Crystal  Method  ε_inf
ReO3-type scandium fluoride  r2SCAN  2.12